r2SCAN meta-GGA gives Ca2PbTiO6 (space group P21/c) (face: (0 0 1)) a surface energy of the lowest termination of (001) of 0.87 J/m².